Calculated properties

[mBJ] InN in F-43m: calculated band gap E_g = 0.51 eV [measured: band gap = 0.61 eV (zincblende, direct)]
[PBE] Au3Zn (111) surface in Pm-3m, #221, d_slab = 9.3 Å: calculated band gap E_g = 0.00 eV
[r²SCAN] NaHgAs in P4/nmm: calculated band gap E_g = 0.00 eV
[r²SCAN] CdMgSSe (11-20) surface in R3m, #160, d_slab = 8.3 Å: calculated band gap E_g = 2.65 eV
[PBEsol] O5Ta2 (010) surface in Pmmn, #59, d_slab = 13.0 Å: calculated band gap E_g = 0.88 eV [measured: bulk O5Ta2 (phase not stated): band gap = 4.0 eV (approximate)]
[r²SCAN] GeSiW, (110) surface slab, ~14 Å thick, outermost Ge replaced by Sn: calculated band gap E_g = 0.00 eV
[WC] 2H-Ag (11-20) surface, d_slab = 5.9 Å: calculated band gap E_g = 0.00 eV [measured: bulk Ag (phase not stated): band gap = 0 eV (a metal, no gap)]
[optB88-vdW] AlInO3 (11-20) surface in R3c, #161, d_slab = 10.3 Å: calculated band gap E_g = 1.89 eV